Calculated properties

crystal  symmetry  case  theory  result
InGa5As3Sb3  Cm  -  DFT-PBEsol  bulk modulus 57 GPa
ordered CsBr0.6I0.4  C2/m, No. 12  Se-on-I substitution (Se_I), 1 out of 6  DFT (r2SCAN)  net spin moment of the cell 1 μB; largest spin moment on one atom 0.894 μB